First-principles data

Crystal  Space group  Method  Result
GdHPo  P-6m2, hexagonal  DFT-r2SCAN  minimum Gd–H interatomic distance 2.37 Å; minimum Gd–Po interatomic distance 3.23 Å
Cr₂AgKO₇  Pnma, orthorhombic  DFT-r2SCAN  minimum Cr–O interatomic distance 1.59 Å; minimum Ag–O interatomic distance 2.24 Å; minimum K–O interatomic distance 2.74 Å
Ca3Rh7Ga2  R-3m  DFT-r2SCAN  minimum Rh–Ga interatomic distance 2.50 Å; nearest-neighbour Rh–Rh distance 2.62 Å; minimum Ca–Rh interatomic distance 3.07 Å; minimum Ca–Ga interatomic distance 3.13 Å
iron(II) tungstate (FeWO₄)  Pbcn, orthorhombic  r2SCAN+U  minimum W–O interatomic distance 1.81 Å; minimum Fe–O interatomic distance 2.10 Å
Fe₈Ta₃Sc  R3m, rhombohedral  DFT-r2SCAN  nearest-neighbour Fe–Fe distance 2.42 Å; minimum Ta–Fe interatomic distance 2.82 Å; minimum Sc–Fe interatomic distance 2.86 Å
(SF3)(BF4)  Pnma  r2SCAN+rVV10  minimum B–F interatomic distance 1.38 Å; minimum S–F interatomic distance 1.53 Å
Ni2IrTe6  C2/m  r2SCAN+rVV10  minimum Ni–Te interatomic distance 2.56 Å; minimum Ir–Te interatomic distance 2.63 Å
CuNi₈Sc₃  R3m, rhombohedral  DFT-r2SCAN  nearest-neighbour Ni–Ni distance 2.36 Å; minimum Sc–Ni interatomic distance 2.67 Å; minimum Ni–Cu interatomic distance 2.71 Å
YMg3  Pm-3m  DFT-r2SCAN  minimum Y–Mg interatomic distance 3.30 Å
C₄H₆N₆O₃  C2/c, monoclinic  r2SCAN+rVV10  minimum H–O interatomic distance 1.00 Å; minimum H–N interatomic distance 1.01 Å; minimum C–N interatomic distance 1.30 Å; minimum O–N interatomic distance 1.37 Å
Au₃Pd₃Ti₂  R32, rhombohedral  DFT-r2SCAN  minimum Pd–Au interatomic distance 2.53 Å; minimum Ti–Pd interatomic distance 2.80 Å
PbCdYb₂  Fm-3m, cubic  DFT-r2SCAN  minimum Yb–Cd interatomic distance 3.29 Å; minimum Yb–Pb interatomic distance 3.29 Å
C₃₂H₂₂F₂N₆NiS₄  P-1, triclinic  r2SCAN+rVV10  minimum C–H interatomic distance 1.08 Å; minimum C–N interatomic distance 1.16 Å; minimum C–F interatomic distance 1.35 Å; nearest-neighbour C–C distance 1.38 Å; minimum C–S interatomic distance 1.71 Å; minimum Ni–S interatomic distance 2.19 Å
AlPt₂CeSi  P4/nmm, tetragonal  DFT-r2SCAN  minimum Pt–Si interatomic distance 2.38 Å; minimum Pt–Al interatomic distance 2.55 Å; minimum Ce–Pt interatomic distance 3.22 Å
Bi₂RuLa₅  Pnma, orthorhombic  r2SCAN+rVV10  minimum La–Ru interatomic distance 2.79 Å; minimum La–Bi interatomic distance 3.32 Å
NaCl-type dysprosium bismuthide  -  r2SCAN+rVV10  minimum Dy–Bi interatomic distance 3.13 Å